DFT results

β-Si3N4 (0001) surface with NH2 and NH coverages of 6.0 and 6.0 nm⁻², loaded with 2.7 nm⁻² HCl, one impact of a neutral 25 eV Ar atom, incident along the normal, aimed at a point 0.1 Å from the highest Si atom, on a line that passes 1.66 Å from H 4.3 Å above the top and 1.73 Å from N 3.3 Å above the top, slab at 0 K, depths below the host's highest atom, negative above it by r²SCAN molecular dynamics (remark: the total energy wasn't well conserved; one trajectory, not a mean) -> Ek(slab) after 335.2 fs 6.08 eV, Ek(slab) after 376 fs 6.24 eV
W(110) surface, bare before 14.2 F per nm² were added, one impact of a neutral 25 eV Ar atom, incident along the normal, aimed at a point 0.1 Å from the highest atom, which is F, on a line that passes 0.08 Å from F 1.6 Å above the top and 1.37 Å from W at the top, slab at 0 K, depths below the host's highest atom, negative above it by r²SCAN molecular dynamics (remark: one trajectory, not a mean) -> Ek(slab) after 79.3 fs 10.93 eV, Ek(slab) after 106.2 fs 9.13 eV, Ek(slab) after 132.3 fs 6.35 eV, Ek(slab) after 158.2 fs 7.25 eV, Ek(slab) after 200.7 fs 8.01 eV, Ek(slab) after 370.7 fs 5.32 eV
amorphous SiO2 with 1.4 free OH per nm², one impact of a neutral 50 eV Ar atom, incident at 75° from the normal, on a line that passes 1.09 Å from O 0.7 Å below the top and 0.87 Å from Si 1.7 Å below the top, slab at 0 K, depths below the host's highest atom, negative above it by r²SCAN molecular dynamics (remark: the total energy wasn't well conserved; one trajectory, not a mean; a learned potential made the glass) -> Ek(slab) after 25.9 fs 0.01 eV, Ek(slab) after 30.1 fs 0.01 eV, Ek(slab) after 55.2 fs 0.03 eV, Ek(slab) after 80.3 fs 0.03 eV, Ek(slab) after 102.3 fs 7.45 eV, Ek(slab) after 139 fs 10.77 eV
Si(100)-(2×1):F with one F per dimer Si atom, one impact of a neutral 5 eV H atom, incident along the normal, aimed at a point 0.1 Å from the highest Si atom, on a line that passes 0.59 Å from F 1.5 Å above the top and 0.10 Å from Si at the top, slab at 0 K, depths below the host's highest atom, negative above it by r²SCAN molecular dynamics (remark: the total energy wasn't well conserved; one trajectory, not a mean) -> Ek(slab) after 13.9 fs 0.52 eV, Ek(slab) after 16.7 fs 0.48 eV, Ek(slab) after 30.9 fs 0.79 eV, Ek(slab) after 47.2 fs 0.81 eV, Ek(slab) after 66.8 fs 0.42 eV, Ek(slab) after 86.2 fs 0.63 eV
bare (100) face of Si0.5Ge0.5 reconstructed into a p(2×2) pattern of tilted dimers, one impact of a neutral 50 eV Ar atom, incident along the normal, on a line that passes 0.68 Å from Ge 4.4 Å below the top and 1.25 Å from Si 5.8 Å below the top, slab at 0 K, depths below the host's highest atom, negative above it by r²SCAN molecular dynamics (remark: one trajectory, not a mean) -> Ek(slab) after 26.4 fs 0.42 eV, Ek(slab) after 31 fs 0.74 eV, Ek(slab) after 38.5 fs 10.54 eV, Ek(slab) after 75.8 fs 31.50 eV, Ek(slab) after 206.8 fs 6.83 eV, Ek(slab) after 332.8 fs 4.85 eV
HfO2(-111) (monoclinic, fluorinated, 18.3 F/nm²), one impact of a neutral 5 eV F atom, incident along the normal, aimed at a point 0.1 Å from the highest Hf atom, on a line that passes 0.54 Å from F 1.8 Å above the top and 0.10 Å from Hf at the top, slab at 0 K, depths below the host's highest atom, negative above it by r²SCAN molecular dynamics (remark: the total energy wasn't well conserved; one trajectory, not a mean) -> Ek(slab) after 73.8 fs 1.54 eV, Ek(slab) after 92.6 fs 1.54 eV, Ek(slab) after 121 fs 2.65 eV, Ek(slab) after 148 fs 2.21 eV, Ek(slab) after 190 fs 2.68 eV, Ek(slab) after 229 fs 2.35 eV